crystal, space group, functional, remark, result
NiRh2ZnC, P4/mmm, r²SCAN, -, interband contribution to ε2 at 3 eV 13; interband contribution to ε2 at 5 eV 9.9
ZnN2H4Te, P2_1, r2SCAN+rVV10, elastically unstable, elastic stiffness constant C46 1.0 GPa
Ca4InSnP2, Amm2, r2SCAN+rVV10, -, interband contribution to ε2 at 3 eV 8.5; interband contribution to ε2 at 5 eV 4.1
MgSnF6, R-3, r²SCAN, -, Pugh ratio (K/G) 0.71; longitudinal elastic wave velocity (vl) 3.98 km/s; transverse sound velocity 2.78 km/s; mean sound velocity vm 3.02 km/s; θ_Debye 379 K; minimum lattice thermal conductivity 0.94 W m-1 K-1
MnFeIr6, P4/mmm, r²SCAN, -, product of resistivity and electron mean free path along the least favourable axis 9.13 ×10⁻¹⁶ Ω m²; degree of spin polarization of the current -9 %
FeIrS4, P2_1/c, r²SCAN, -, plasma frequency ωp 2.28 eV; root-mean-square Fermi velocity 2.33 ×10⁵ m/s; bulk resistivity × electron mean free path 24.4 ×10⁻¹⁶ Ω m²; lowest free-carrier plasma energy 2.07 eV; plasma frequency along the direction where it is highest 2.43 eV; ρ0λ along the best axis 22.5 ×10⁻¹⁶ Ω m²
BiPd2Te2, P6_3/mmc, r2SCAN+rVV10, -, average Bader volume of Bi 23.1 Å3; average Bader volume of Pd 19.0 Å3; average Bader volume of Te 29.0 Å3
ZrTi2Nb, Pmma, r²SCAN, -, Zr 4d electron count per atom (filled states) 3.2; mean energy of the filled zirconium 4d states measured from the Fermi level -1.48 eV; Ti 3d electron count per atom (filled states) 2.8; mean energy of the filled titanium 3d states measured from the Fermi level -1.31 eV; Nb 4d electron count per atom (filled states) 4.5; mean energy of the filled niobium 4d states measured from the Fermi level -1.66 eV
NaLiSbCl6, P-31c, HSE06, -, calculated band-gap energy 0.8 eV
MnRh5Al4, P4/mmm, r²SCAN, -, Bader partial charge averaged over Mn sites 0.82 e; Bader partial charge averaged over Rh sites -1.83 e; Bader partial charge averaged over Al sites 2.08 e
CaMoF6, R-3, r2SCAN+U, -, mean combined spin moment of each Mo atom and the polarization it induces 2 μ_B
La3CuZn, Cmcm, r²SCAN, -, Bader partial charge averaged over La sites 0.85 e; Bader partial charge averaged over Cu sites -1.29 e; Bader partial charge averaged over Zn sites -1.25 e
Sn6PTe3S2, C2/m, r2SCAN+rVV10, -, spectral width of the indefinite-permittivity range 0.00 eV; mean interband ε″ (800–2500 nm) 17
SmPdSb2, P4/nmm, r²SCAN, -, position of the reflectivity dip 520 nm; reflectivity at the dip 41 %
SrSi23, Pm-3n, r²SCAN, -, Sr 4d partial density of states at the Fermi level per eV per Sr atom 0.34; Si 3p partial density of states at the Fermi level per eV per Si atom 0.18
A-site-ordered perovskite HoCu3Mn4O12, -, r2SCAN+U, -, O 2p electron count per atom (filled states) 5.0; mean energy of the filled oxygen 2p states measured from the Fermi level -4.29 eV